Calculated properties

HSE06 hybrid DFT gives a substitutional Si impurity at the In site (Si_In) (site 3 of 4) in In3AsSb2 (P-4m2) (1 in 12) (remark: doubtful: it includes the strain energy of another functional's geometry) a substitution energy E_sub of 1.51 eV.
r²SCAN+D3(BJ)-ATM gives a substitutional Ru impurity at the Cd site (Ru_Cd) in CdCu2SiSe4 (Pmn2_1) (1 in 4) (remark: doubtful: it includes the strain energy of another functional's geometry) a substitution energy E_sub of 2.89 eV.
HSE06 hybrid DFT predicts that a substitutional Sn impurity at the P site (Sn_P) in Ag3PSe4 (Pmn2_1) (1 in 4) has a substitution energy E_sub of 0.03 eV.
HSE06 hybrid DFT gives Li substituting for Na (site 1 of 2) in Na2MnSiO4 (Pc) (1 in 8) (remark: doubtful: it includes the strain energy of another functional's geometry) a substitution energy E_sub of -0.34 eV.
MACE-MPA-0 (machine-learned potential) predicts that Co substituting for Al (6-fold site) in Nb6Al7 (R-3m) (1 in 28) has a substitution energy E_sub of -0.31 eV.
HSE06 hybrid DFT gives Mn substituting for Mg in BaSr2Mg (C2/m) (1 in 8) (remark: doubtful: it includes the strain energy of another functional's geometry) a substitution energy E_sub of 0.77 eV.
mBEEF predicts that a substitutional Ga impurity at the Si site (Ga_Si) in PdZrSi (Pnma) (1 in 8) (remark: doubtful: it includes the strain energy of another functional's geometry) has a substitution energy E_sub of 0.62 eV.
HSE06 hybrid DFT predicts that a substitutional Sn impurity at the Pt site (Sn_Pt) in L12 Pt3Ti (1 in 24) has a substitution energy E_sub of 2.40 eV.
vdW-DF predicts that Sn substituting for In in Mg4Pt2InAl (P-6m2) (1 in 4) (remark: doubtful: it includes the strain energy of another functional's geometry) has a substitution energy E_sub of -0.02 eV.
optPBE-vdW gives a substitutional Ag impurity at the Cd site (Ag_Cd) in CdCuNaS2 (P3m1) (1 in 9) (remark: doubtful) a substitution energy E_sub of 0.68 eV.
r²SCAN+SOC predicts that a substitutional Al impurity at the Zn site (Al_Zn) (4-fold site) in Zn4Th (I4/mmm) (1 in 20) has a substitution energy E_sub of -0.41 eV.
DFT (PBEsol) gives a substitutional Co impurity at the Rh site (Co_Rh) (12-fold site) in Rh3YP (I4mm) (1 in 15) a substitution energy E_sub of 0.64 eV.